DFT results

When the Rb-K-Au-Bi compound Rb₃K₂AuBi₂ (R3̄m, No. 166) is calculated with r2SCAN+rVV10, the root mean square atomic displacement (Bi, ∥ c, 298 K) is 0.145 angstrom and the rms displacement of Bi perpendicular to c at 298 K is 0.163 angstrom.

We ran HSE06 with spin–orbit coupling on p-type carriers in B1 lead(II) telluride and found that its Seebeck coefficient (1e+18 cm⁻³ doping, 900 K) is 3 uV/K, its Seebeck coefficient (1e+19 cm⁻³ doping, 900 K) is 156 uV/K, its Seebeck coefficient (1e+20 cm⁻³ doping, 900 K) is 280 uV/K and its Seebeck coefficient (1e+21 cm⁻³ doping, 900 K) is 138 uV/K.

We ran HSE on the 3d5/2 core orbital of niobium in niobium metal (Im3̄m, No. 229) and found that its binding energy relative to the Fermi level is 201.05 eV.

When TmCuW2O8 (P2/c) (at 300 K) is calculated with r²SCAN, the median phonon group velocity (heat-carrying modes, minimum-κ direction) is 1.4 km/s and the κ-weighted median phonon lifetime for transport along the least conductive direction is 4.3 ps.